Relaxed structures from a DFT study of interstitial C near the interface of amorphous HfO2 on amorphous InGaZn4O7

They can include metastable forms and reference structures, such as a clean host or a free molecule. Learned potentials proposed many of the starting structures, and made any amorphous part.

A periodic cell (CGa11Hf40In11O157Zn44, charge +2), relaxed in HSE06:
264
Lattice="11 0 0 0 11 0 0 0 26.5684" pbc="T T T"
O 4.346 8.624 0.174
O 10.99 7.08 0.535
O 2.938 6.497 0.636
In 1.461 2.591 0.918
O 6.708 8.881 0.935
O 9.608 9.256 0.948
Zn 7.345 7.045 1.118
O 1.811 10.072 1.181
Zn 10.964 10.663 1.191
O 6.134 5.518 1.303
Zn 5.95 1.734 1.441
Zn 2.786 8.411 1.431
O 1.272 4.538 1.469
O 5.134 10.951 1.494
In 7.946 10.388 1.623
Zn 4.401 6.043 1.977
Zn 3.285 0.087 2.114
O 10.908 1.629 2.056
Zn 10.133 7.739 2.216
O 7.857 1.348 2.258
O 2.625 1.876 2.48
O 5.362 3.195 2.51
Zn 5.47 9.106 2.533
O 8.848 4.08 2.705
Zn 6.868 4.345 2.712
Ga 9.288 2.332 2.796
O 8.376 7.162 2.814
O 4.112 7.816 2.861
Zn 1.466 5.187 3.238
O 3.456 5.408 3.608
O 6.988 9.904 3.584
In 3.747 3.217 3.739
O 0.081 6.502 3.665
Zn 0.984 1.858 3.769
O 10.224 9.175 3.913
O 3.923 10.572 3.966
In 8.989 5.652 4.168
Zn 5.725 0.199 4.402
O 1.727 3.545 4.435
O 9.941 1.86 4.524
Zn 8.189 8.658 4.47
O 7.032 4.856 4.622
Ga 3.559 7.031 4.634
O 2.136 8.359 4.579
Ga 0.353 7.956 4.786
Zn 10.119 10.929 4.767
O 5.007 2.071 5.027
O 1.255 0.304 5.105
Ga 2.711 10.026 5.174
Zn 6.361 3.346 5.538
O 8.25 7.162 5.687
O 5.032 7.403 5.667
Zn 1.036 4.681 5.927
O 10.031 4.944 5.875
Zn 9.56 3.045 6.134
Zn 6.481 6.14 6.087
O 8.859 10.378 6.12
O 2.382 6.1 6.243
O 5.981 10.85 6.378
O 0.054 7.922 6.586
Ga 1.173 1.342 6.669
O 7.759 2.407 6.744
Zn 4.66 1.321 6.776
Zn 5.342 8.974 6.758
Ga 7.661 0.496 6.947
O 0.465 2.994 6.932
O 5.343 4.519 6.903
O 3.279 9.496 6.879
In 9.439 6.56 7.344
O 2.843 1.119 7.401
Zn 10.168 9.562 7.386
Zn 3.689 5.305 7.502
Zn 1.97 7.669 7.558
O 0.072 0.307 7.713
O 7.622 5.518 8.008
In 6.559 3.674 8.449
O 6.329 8.338 8.359
O 5.227 2.034 8.506
Ga 2.66 10.46 8.476
Zn 0.631 3.892 8.736
O 10.672 5.578 8.744
O 7.678 0.26 8.754
O 9.372 8.384 8.761
O 1.437 9.105 8.834
O 2.6 4.158 8.9
O 3.467 6.904 8.853
Zn 3.309 2.364 9.22
Ga 0.24 0.923 9.451
Zn 4.625 8.356 9.463
Zn 5.736 0.539 9.612
In 6.74 6.466 9.621
O 4.186 10.253 9.599
O 2.042 0.781 9.827
O 10.694 2.594 9.831
In 7.691 9.35 9.807
O 5.34 4.914 10.037
In 10.916 8.94 10.288
Zn 8.249 1.366 10.434
O 7.359 3.135 10.416
O 10.11 10.873 10.385
In 3.293 5.52 10.452
Ga 10.271 5.931 10.475
O 8.424 6.128 10.893
O 6.057 8.001 10.857
O 4.063 2.1 11.049
O 0.514 7.141 11.078
O 6.9 10.993 11.093
Zn 5.563 3.359 11.365
In 3.331 0.001 11.532
O 8.92 8.877 11.496
Zn 8.423 4.277 11.645
O 10.422 4.571 11.73
Zn 10.776 2.643 11.785
O 1.601 9.841 11.949
O 2.302 4.617 12.087
O 3.7 6.928 12.07
Zn 2.049 7.987 12.159
Zn 9.416 10.631 12.234
O 9.087 1.616 12.288
Zn 2.756 2.692 12.423
Zn 8.288 7.395 12.549
Ga 5.16 7.966 12.553
O 4.702 9.752 12.592
Zn 6.366 10.794 12.937
O 1.025 1.872 13.015
Zn 0.569 5.473 13.073
O 5.152 4.024 13.169
O 6.518 7.045 13.43
O 3.729 0.969 13.463
O 8.192 4.123 13.581
Zn 3.505 5.15 13.598
Zn 1.043 10.904 13.697
O 6.552 1.624 13.782
Ga 8.274 2.291 13.846
O 1.381 7.161 13.776
O 9.536 6.695 13.899
O 10.201 10.011 13.882
Zn 6.494 5.096 13.989
Zn 10.738 8.158 14.314
O 7.155 9.605 14.293
O 2.978 3.236 14.441
Zn 4.065 10.288 14.607
Hf 4.825 2.25 14.672
O 10.951 4.314 14.669
O 4.497 8.245 14.752
O 2.166 9.78 14.921
Hf 1.157 2.739 15.008
O 9.295 1.552 15.181
Hf 9.292 5.297 15.359
O 3.119 5.804 15.412
Hf 2.557 7.755 15.412
Hf 8.732 10.357 15.363
Hf 6.492 7.867 15.511
O 7.274 5.925 15.625
O 0.963 0.922 15.655
O 4.777 0.714 16.028
O 5.157 3.803 16.022
O 8.46 8.379 16.119
O 0.624 7.984 16.162
O 8.226 3.805 16.268
O 7.539 0.488 16.553
O 10.23 10.044 16.629
O 1.857 3.364 16.854
Hf 1.292 10.314 16.875
O 5.366 6.557 17.021
O 5.865 9.104 17.011
Hf 3.433 4.665 17.061
Hf 8.76 2.082 17.201
O 9.817 6.058 17.174
O 2.873 8.777 17.207
Hf 6.604 4.734 17.364
Hf 10.059 8.083 17.434
Hf 5.854 0.061 17.647
O 1.95 0.708 18.116
O 10.259 3.515 18.096
Hf 4.447 7.935 18.174
O 10.159 1.053 18.318
O 7.278 2.862 18.332
O 2.985 6.202 18.301
Hf 0.938 2.325 18.53
O 4.894 4.237 18.485
O 0.28 9.433 18.675
O 7.674 5.835 18.783
O 8.755 8.682 18.939
O 7.514 0.251 19.007
O 4.725 9.886 18.962
O 5.131 1.491 19.232
Hf 9.537 5.08 19.192
O 2.328 3.765 19.317
O 0.383 6.895 19.431
Hf 9.396 10.615 19.563
O 5.661 7.44 19.799
Hf 4.208 3.23 20.084
Hf 1.915 5.679 20.081
Hf 7.203 1.948 20.251
Hf 7.674 7.648 20.251
Hf 1.07 8.739 20.354
O 0.623 1.985 20.546
O 8.596 3.651 20.451
O 2.828 7.618 20.548
O 2.409 10.279 20.577
Hf 4.371 10.962 20.552
O 10.943 4.652 20.731
O 8.979 1.116 20.854
O 9.045 6.417 20.895
O 5.933 3.364 21.143
O 3.707 5.114 21.111
O 10.887 10.333 21.124
O 3.333 1.637 21.17
O 8.353 9.496 21.34
O 6.191 0.483 21.428
Hf 9.995 2.711 21.581
Hf 4.712 7.408 21.594
Hf 1.589 0.675 21.81
O 4.744 9.434 21.898
O 6.727 7.905 22.147
O 10.966 7.998 22.116
O 1.484 5.989 22.255
Hf 10.335 5.897 22.355
O 5.647 5.811 22.671
Hf 6.63 9.997 22.689
O 7.976 2.493 22.807
Hf 6.723 4.055 22.905
Hf 9.827 9.805 22.868
O 10.944 1.357 22.993
O 2.208 3.484 23.029
Hf 3.469 4.953 23.143
O 1.712 9.727 23.065
O 10.439 3.962 23.212
O 8.304 5.498 23.346
O 3.6 7.221 23.331
Hf 1.557 7.683 23.467
O 8.286 10.908 23.606
O 4.878 3.497 23.72
O 2.373 1.054 23.774
O 8.798 8.281 23.842
Hf 7.095 7.051 24.105
O 5.771 0.565 24.19
Hf 0.899 2.752 24.251
O 10.995 6.695 24.487
O 6.015 8.825 24.506
Hf 7.548 1.454 24.726
Hf 4.099 1.897 24.815
O 10.794 9.659 24.773
Zn 9.253 4.356 24.875
O 2.535 5.669 24.854
Hf 1.859 10.407 24.991
O 7.481 3.577 25.059
O 5.587 6.066 25.243
O 2.203 8.415 25.256
O 9.56 1.577 25.532
Hf 3.937 7.178 25.5
O 3.686 0.027 25.683
O 2.526 2.849 25.732
O 0.037 4.031 25.713
Hf 9.842 8.062 25.682
O 0.648 1.111 25.775
O 8.217 6.877 25.894
C 10.365 0.848 26.138
Hf 5.543 10.123 26.096
O 5.419 2.451 26.221
O 7.284 0.232 26.321
Zn 6.048 4.358 26.255
Hf 1.14 5.651 26.375

A periodic cell (CGa11Hf40In11O157Zn44, charge +2), relaxed in HSE06:
264
Lattice="11 0 0 0 11 0 0 0 26.5684" pbc="T T T"
O 4.511 8.582 0.082
O 0.004 6.835 0.43
O 2.992 6.482 0.684
O 7.064 9.052 0.709
O 9.99 9.154 0.858
In 8.509 10.65 0.915
In 1.426 2.347 1.035
Zn 7.397 7.071 1.001
O 6.224 5.493 1.254
O 2.028 10.011 1.307
Zn 6.037 1.684 1.378
Zn 3.06 8.414 1.446
O 5.18 10.908 1.437
O 1.339 4.348 1.554
Zn 4.513 6.02 1.924
Zn 0.299 10.195 2.024
Zn 10.159 7.527 2.085
Zn 3.434 0.067 2.235
O 7.975 1.222 2.162
O 10.945 1.364 2.187
Zn 5.91 9.217 2.373
O 2.678 1.827 2.582
O 5.486 3.112 2.555
Zn 6.955 4.324 2.678
O 8.43 7.023 2.665
O 8.911 3.98 2.773
O 4.49 7.879 2.759
Ga 9.316 2.22 2.861
Zn 1.554 5.193 3.267
O 3.546 5.497 3.594
O 0.149 6.525 3.607
In 3.823 3.231 3.73
O 10.657 9.378 3.723
O 6.963 9.934 3.8
Zn 1.044 1.866 3.881
O 3.945 10.619 4.077
In 8.988 5.674 4.152
Ga 3.859 7.202 4.417
Zn 5.731 0.218 4.486
O 1.812 3.574 4.472
O 2.316 8.328 4.54
O 9.974 1.839 4.599
O 7.033 4.879 4.614
Ga 0.499 7.984 4.686
Zn 10.146 10.908 4.811
Zn 7.916 8.843 4.928
O 5.026 2.093 5.078
O 1.29 0.302 5.188
Ga 2.736 10.028 5.24
Zn 6.392 3.361 5.537
O 8.263 7.178 5.689
O 5.113 7.43 5.706
O 10.014 4.961 5.856
Zn 1.018 4.673 5.969
Zn 6.504 6.106 6.145
O 8.852 10.324 6.132
Zn 9.56 3.063 6.155
O 2.246 6.035 6.474
O 0.044 7.983 6.453
O 5.986 10.867 6.488
Ga 1.179 1.354 6.728
Zn 4.657 1.352 6.817
O 7.771 2.408 6.76
Zn 5.314 9 6.833
O 5.339 4.511 6.925
O 3.297 9.491 6.931
Ga 7.68 0.507 6.98
O 0.455 3 6.957
In 9.474 6.578 7.327
Zn 10.275 9.55 7.42
O 2.845 1.121 7.463
Zn 3.669 5.269 7.518
Zn 1.947 7.603 7.617
O 0.023 0.344 7.733
O 7.617 5.534 7.991
O 6.35 8.347 8.394
In 6.557 3.678 8.469
Ga 2.655 10.44 8.507
O 5.239 2.032 8.552
O 10.662 5.577 8.741
O 7.727 0.262 8.778
Zn 0.646 3.903 8.759
O 9.411 8.37 8.751
O 1.377 9.103 8.784
O 3.494 6.912 8.92
O 2.606 4.128 8.957
Zn 3.306 2.338 9.253
Ga 0.219 0.925 9.479
Zn 4.638 8.356 9.521
Zn 5.739 0.52 9.629
In 6.733 6.465 9.625
O 4.176 10.244 9.629
O 10.687 2.601 9.842
In 7.726 9.343 9.804
O 2.017 0.745 9.858
O 5.351 4.902 10.055
In 10.937 8.942 10.335
Zn 8.243 1.367 10.443
O 7.357 3.131 10.427
O 10.103 10.861 10.41
In 3.301 5.505 10.475
Ga 10.259 5.932 10.471
O 8.414 6.125 10.889
O 6.061 7.982 10.892
O 4.055 2.076 11.075
O 0.524 7.118 11.071
O 6.904 10.971 11.099
Zn 5.557 3.339 11.375
O 8.926 8.854 11.496
In 3.304 10.986 11.554
Zn 8.41 4.28 11.65
O 10.402 4.57 11.728
Zn 10.75 2.643 11.794
O 1.574 9.793 11.932
O 2.277 4.606 12.092
O 3.697 6.89 12.12
Zn 2.048 7.948 12.176
Zn 9.374 10.624 12.241
O 9.066 1.611 12.297
Zn 2.732 2.687 12.416
Zn 8.26 7.386 12.55
Ga 5.146 7.954 12.578
O 4.677 9.735 12.594
Zn 6.337 10.782 12.935
O 1.007 1.843 12.994
Zn 0.554 5.455 13.071
O 5.127 4.008 13.172
O 6.503 7.03 13.447
O 3.694 0.941 13.478
O 8.163 4.113 13.581
Zn 3.487 5.145 13.597
Zn 1.008 10.88 13.689
O 6.518 1.614 13.773
O 1.347 7.142 13.784
Ga 8.24 2.28 13.85
O 9.505 6.678 13.898
O 10.169 9.995 13.879
Zn 6.463 5.083 13.991
Zn 10.703 8.142 14.313
O 7.126 9.593 14.283
O 2.948 3.22 14.428
O 10.917 4.287 14.649
Zn 4.04 10.27 14.621
Hf 4.79 2.237 14.668
O 4.469 8.233 14.756
O 2.136 9.755 14.903
Hf 1.122 2.713 14.985
O 9.257 1.538 15.185
Hf 9.258 5.269 15.342
O 3.086 5.786 15.41
Hf 2.526 7.736 15.414
Hf 8.694 10.348 15.358
Hf 6.468 7.849 15.519
O 0.926 0.896 15.629
O 7.246 5.906 15.626
O 4.74 0.709 16.032
O 5.117 3.793 16.019
O 8.425 8.366 16.11
O 0.593 7.979 16.159
O 8.178 3.784 16.258
O 7.494 0.476 16.545
O 10.19 10.03 16.617
O 1.817 3.33 16.823
Hf 1.253 10.296 16.853
O 5.348 6.564 17.009
O 5.833 9.106 17.008
Hf 3.382 4.637 17.054
O 9.783 6.043 17.148
Hf 8.704 2.071 17.209
O 2.835 8.778 17.201
Hf 6.563 4.719 17.354
Hf 10.028 8.068 17.428
Hf 5.813 0.064 17.651
O 1.916 0.688 18.093
O 10.232 3.506 18.059
Hf 4.42 7.94 18.154
O 10.124 1.046 18.304
O 7.218 2.866 18.33
O 2.938 6.203 18.266
Hf 0.899 2.304 18.499
O 4.848 4.245 18.472
O 0.229 9.436 18.652
O 7.647 5.849 18.77
O 8.699 8.677 18.912
O 7.475 0.284 18.999
O 4.692 9.878 18.966
O 5.053 1.486 19.219
Hf 9.533 5.088 19.153
O 2.289 3.764 19.25
O 0.323 6.889 19.359
Hf 9.345 10.612 19.542
O 5.591 7.398 19.782
Hf 1.865 5.68 20.023
Hf 4.151 3.217 20.055
Hf 7.627 7.588 20.187
Hf 7.169 1.973 20.282
Hf 1.027 8.751 20.319
O 8.6 3.65 20.38
O 0.618 1.984 20.527
O 2.765 7.608 20.533
Hf 4.312 10.968 20.547
O 2.357 10.291 20.579
O 10.944 4.648 20.687
O 8.952 1.116 20.835
O 9.033 6.413 20.863
O 5.87 3.421 21.085
O 3.612 5.071 21.085
O 10.851 10.342 21.094
O 3.292 1.645 21.225
O 8.314 9.484 21.306
O 6.139 0.482 21.398
Hf 9.987 2.724 21.515
Hf 4.643 7.395 21.575
Hf 1.54 0.678 21.842
O 4.7 9.414 21.867
O 10.942 8.023 22.049
O 6.692 7.875 22.084
O 1.44 5.985 22.239
Hf 10.3 5.87 22.342
O 7.791 2.502 22.629
Hf 6.607 9.948 22.596
O 5.554 5.845 22.653
Hf 9.783 9.81 22.82
Hf 6.58 4.118 22.877
O 10.817 1.3 22.952
O 1.98 3.457 23.124
Hf 3.253 4.909 23.099
O 1.728 9.763 23.072
O 10.298 3.938 23.177
O 8.205 5.517 23.269
O 3.515 7.193 23.328
Hf 1.51 7.735 23.425
O 8.216 10.899 23.549
O 4.715 3.508 23.674
O 8.757 8.283 23.84
O 2.177 1.068 23.868
Hf 7.063 7.079 24.057
O 5.632 0.683 24.156
Hf 0.64 2.68 24.326
O 10.958 6.673 24.334
O 6.062 8.916 24.413
Hf 7.464 1.536 24.474
O 10.783 9.565 24.671
Hf 3.958 1.943 24.84
O 7.324 3.604 24.94
O 2.545 5.572 24.918
Zn 9.064 4.627 24.986
Hf 1.771 10.393 25.039
O 5.598 6.132 25.234
O 9.494 1.702 25.318
O 2.169 8.401 25.257
Hf 3.882 7.138 25.481
Hf 9.921 7.939 25.605
O 3.623 0.026 25.675
O 10.839 4.073 25.707
O 2.248 2.803 25.791
O 8.316 6.659 25.794
O 0.363 0.892 25.963
Hf 5.534 10.2 26.009
C 10.03 0.851 26.071
O 7.125 0.539 26.212
Zn 5.942 4.363 26.219
O 5.107 2.586 26.306
Hf 1.2 5.4 26.453

A periodic cell (Ga11Hf40In11O157Zn44), relaxed in r2SCAN:
263
Lattice="11 0 0 0 11 0 0 0 26.5684" pbc="T T T"
O 4.396 8.601 0.134
O 10.96 7.099 0.561
O 2.956 6.46 0.656
In 1.485 2.504 0.83
O 6.782 8.958 0.912
O 9.724 9.481 0.893
Zn 0.161 10.774 1.049
Zn 7.345 7.096 1.115
O 6.182 5.535 1.326
Zn 5.914 1.778 1.414
Zn 2.859 8.354 1.434
O 1.296 4.463 1.465
O 1.861 9.95 1.506
O 5.174 10.965 1.526
In 7.996 10.503 1.582
O 10.871 1.564 2.024
Zn 4.431 6.01 1.962
Zn 3.331 0.046 2.15
Zn 10.181 7.917 2.181
O 7.811 1.428 2.325
O 2.637 1.853 2.467
Zn 5.543 9.134 2.496
O 5.425 3.215 2.592
O 8.916 4.114 2.678
Zn 6.941 4.353 2.695
Ga 9.313 2.349 2.773
O 8.436 7.244 2.786
O 4.245 7.795 2.869
Zn 1.482 5.163 3.209
O 3.463 5.411 3.609
O 7.054 9.942 3.58
Zn 1.001 1.831 3.709
In 3.749 3.203 3.73
O 0.131 6.498 3.656
O 10.271 9.163 3.916
O 4.001 10.58 4.012
In 9.063 5.699 4.119
Zn 5.803 0.235 4.371
O 1.733 3.515 4.443
Zn 8.218 8.668 4.432
O 9.976 1.872 4.516
O 7.109 4.876 4.623
Ga 3.641 7.044 4.59
O 2.207 8.345 4.58
Zn 10.155 10.934 4.707
Ga 0.419 7.947 4.769
O 5.041 2.055 5.036
O 1.281 0.29 5.095
Ga 2.752 10.026 5.168
Zn 6.378 3.358 5.464
O 8.294 7.193 5.67
O 5.066 7.376 5.709
Zn 1.068 4.68 5.918
O 10.069 4.955 5.863
Zn 9.58 3.064 6.099
Zn 6.548 6.14 6.09
O 8.92 10.402 6.106
O 2.392 6.087 6.274
O 6.029 10.844 6.382
Ga 1.197 1.345 6.644
O 0.109 7.936 6.579
O 7.785 2.422 6.733
Zn 5.388 8.982 6.734
Zn 4.692 1.299 6.768
Ga 7.709 0.506 6.93
O 0.474 2.989 6.937
O 5.371 4.502 6.873
O 3.315 9.485 6.883
In 9.489 6.567 7.322
O 2.871 1.127 7.396
Zn 10.214 9.571 7.358
Zn 3.733 5.301 7.471
Zn 2.018 7.664 7.544
O 0.127 0.298 7.728
O 7.652 5.525 7.966
O 6.372 8.341 8.34
In 6.608 3.652 8.406
O 5.254 2.017 8.507
Ga 2.695 10.458 8.463
O 7.737 0.273 8.746
Zn 0.672 3.879 8.726
O 10.695 5.551 8.736
O 9.418 8.393 8.743
O 3.521 6.897 8.847
O 1.496 9.083 8.848
O 2.634 4.148 8.878
Zn 3.344 2.362 9.208
Zn 4.663 8.357 9.444
Ga 0.28 0.926 9.464
Zn 5.804 0.535 9.598
In 6.762 6.457 9.6
O 4.245 10.258 9.57
O 2.088 0.777 9.832
In 7.726 9.342 9.797
O 10.757 2.601 9.877
O 5.374 4.892 10.013
In 10.948 8.932 10.287
Zn 8.31 1.368 10.425
O 7.401 3.126 10.397
In 3.321 5.496 10.441
O 10.145 10.879 10.406
Ga 10.305 5.896 10.472
O 8.454 6.117 10.88
O 6.091 7.999 10.853
O 4.077 2.134 11.055
O 0.564 7.107 11.051
O 6.952 10.996 11.098
Zn 5.607 3.363 11.356
In 3.402 0.019 11.507
O 8.958 8.862 11.497
Zn 8.434 4.269 11.65
Zn 10.818 2.632 11.845
O 10.442 4.555 11.755
O 1.658 9.817 11.897
O 2.298 4.607 12.083
O 3.753 6.9 12.077
Zn 2.114 7.964 12.088
Zn 9.389 10.629 12.246
O 9.114 1.62 12.291
Zn 2.765 2.679 12.455
Zn 8.303 7.38 12.543
O 4.758 9.77 12.543
Ga 5.194 7.981 12.567
Zn 6.408 10.797 12.953
O 1.026 1.809 13.126
O 5.17 4.046 13.138
Zn 0.578 5.526 13.072
O 6.546 7.049 13.441
O 3.748 0.965 13.465
O 8.194 4.123 13.572
Zn 3.526 5.172 13.579
Zn 1.07 10.832 13.562
O 1.412 7.234 13.721
O 6.558 1.637 13.76
Ga 8.288 2.288 13.86
O 9.583 6.679 13.853
O 10.247 10.012 13.864
Zn 6.485 5.089 14.036
Zn 10.741 8.157 14.339
O 7.22 9.614 14.288
O 3.003 3.244 14.416
Zn 4.087 10.343 14.64
Hf 4.851 2.285 14.685
O 10.992 4.343 14.662
O 4.522 8.346 14.714
O 2.111 9.966 14.987
Hf 1.179 2.798 15.078
O 9.312 1.512 15.162
Hf 9.303 5.3 15.349
O 3.162 5.89 15.366
Hf 2.575 7.824 15.373
Hf 8.798 10.341 15.4
Hf 6.552 7.889 15.53
O 7.301 5.933 15.633
O 4.812 0.755 16.038
O 5.212 3.854 15.97
O 0.665 7.855 16.122
O 8.51 8.354 16.121
O 0.834 1.248 16.194
O 8.258 3.774 16.22
O 7.605 0.444 16.605
O 10.34 9.981 16.604
O 1.97 3.524 16.839
O 5.347 6.56 16.994
O 5.912 9.114 17.021
Hf 1.361 10.382 16.995
Hf 3.515 4.816 17.076
O 9.824 6.026 17.135
Hf 8.823 2.084 17.219
O 2.928 8.815 17.161
Hf 6.666 4.7 17.386
Hf 10.178 8.023 17.485
Hf 5.884 0.095 17.696
O 10.294 3.505 18.056
Hf 4.49 7.953 18.182
O 2.137 0.673 18.281
O 10.169 0.99 18.342
O 7.296 2.836 18.309
Hf 1.002 2.29 18.401
O 3.013 6.28 18.367
O 4.929 4.26 18.472
O 0.452 9.346 18.635
O 7.705 5.819 18.743
O 8.813 8.655 18.936
O 4.737 9.897 18.965
O 7.467 0.252 19.075
O 5.124 1.504 19.221
Hf 9.6 5.112 19.183
O 2.302 3.783 19.298
O 0.266 6.794 19.287
Hf 9.338 10.614 19.606
O 5.637 7.423 19.828
Hf 4.188 3.23 20.068
Hf 1.831 5.646 20.117
Hf 7.208 1.991 20.342
Hf 7.673 7.68 20.293
O 8.668 3.626 20.372
Hf 1.087 8.775 20.422
O 0.635 1.982 20.461
O 2.414 10.291 20.644
Hf 4.363 10.973 20.569
O 10.948 4.671 20.749
O 2.723 7.55 20.696
O 8.976 1.122 20.883
O 8.973 6.383 20.946
O 5.898 3.431 21.104
O 10.87 10.329 21.055
O 3.355 1.675 21.186
O 3.587 5 21.216
O 8.342 9.503 21.306
O 6.155 0.52 21.461
Hf 10.057 2.736 21.532
Hf 4.694 7.343 21.676
Hf 1.585 0.755 21.823
O 4.732 9.419 21.875
O 10.956 7.941 22.062
O 6.72 7.95 22.162
O 1.402 5.888 22.335
Hf 10.2 5.88 22.489
O 7.815 2.511 22.679
O 5.742 5.869 22.673
Hf 6.609 10.008 22.705
O 10.84 1.141 22.94
O 1.709 3.182 22.902
Hf 9.912 9.847 22.871
Hf 6.524 4.045 22.987
O 1.553 9.691 23.026
Hf 2.928 4.611 23.142
O 10.295 3.915 23.199
O 3.591 7.312 23.383
O 8.277 5.462 23.46
Hf 1.556 7.671 23.459
O 4.612 3.446 23.628
O 8.292 10.858 23.571
O 2.383 0.95 23.777
O 8.859 8.231 23.783
Hf 7.112 7.059 24.104
O 5.721 0.578 24.254
Hf 0.515 2.453 24.483
O 10.97 6.704 24.491
O 6.075 8.879 24.508
Hf 7.753 1.487 24.642
O 2.466 5.662 24.843
O 10.746 9.695 24.79
Hf 4.06 1.849 24.857
Zn 9.126 4.124 24.903
O 7.169 3.554 24.99
Hf 1.825 10.408 25.003
O 9.538 2.079 25.114
O 5.605 6.1 25.274
O 2.131 8.39 25.292
O 2.381 2.914 25.545
Hf 3.917 7.145 25.473
O 10.975 4.1 25.734
Hf 9.856 8.082 25.654
O 3.653 0.004 25.783
O 8.191 6.991 25.922
O 0.822 0.877 26.055
Hf 5.561 10.171 26.062
O 7.277 0.393 26.331
Zn 5.9 4.381 26.279
O 5.073 2.597 26.395
Hf 1.094 5.632 26.392
